cubic BaPtGa (001) surface (space group #198), thickness t = 13.6 Å
functional: DFT (PBEsol)
electron work function: 2.99 eV

monoclinic AsP (space group #12), 2D slab, 5 ML
functional: rVV10
electron work function: 4.49 eV